Simulation summary

Task: estimate the r2SCAN+rVV10 result for tetragonal PtAsBr (space group P4$_{2}$/mmc, tetragonal).
Answer: average Bader volume of Pt 19.5 Å³, average Bader volume of As 19.8 Å³ and average Bader volume of Br 33.9 Å³